DFT results

amorphous InGaZnO4 of low density (5.24 g/cm³), In atom (bonded to 5 O; 3.75 Å from the defect) at an O vacancy (charge 0; the missing O was bonded to 1 Ga and 3 Zn; nearest metals Ga at 1.6 Å, Zn at 1.7 Å, Zn at 2.5 Å, Zn at 2.6 Å and Zn at 3.7 Å) / HSE06 on r²SCAN geometries (remark: such values missed their lab check, which had only other elements; a learned potential made the glass) / quadrupole coupling C_Q of ¹¹⁵In 199 MHz